Computed values

Q: What does TASK give for the oxygen interstitial (O_i) in the vicinity of the monolayer WS$_2$/a-HfO$_2$ interface (3.7 Å inside a-HfO$_2$ from interface 2, Hf coordination number 2 (q = 0) and 4 (q = -2)) (remark: one site in one model; includes a wider rearrangement of the stack; the defect moves or rebonds away from this site; its depth differs with its charge; the same calculation in HSE06 missed its lab check)?
A: The trap energy above the valence band of 1L WS$_2$, 0/-2 transition is 0.40 eV.